Formula, Space group, Functional, Formation energy [eV per atom]
RuVC, No. 51, DFT (PBE), -0.06
Cd4SeSTe2, No. 123, DFT (r2SCAN), -0.48
BiSc6InN8, C2/m, DFT (PBEsol), -1.37
Ni5Pt4Fe2Mn, No. 47, SevenNet-l3i5 (machine-learned potential), -0.21